{"formula": "indium gallium zinc oxide (ZnInGaO4)", "sg": "R3m", "case": "substitutional Li on the Ga site (LiGa)", "xc": "DFT-r2SCAN", "remark": "this charge state isn't settled", "μ_Li in the PAW sphere at defect charge state q = +1 [μ_B]": 0.00}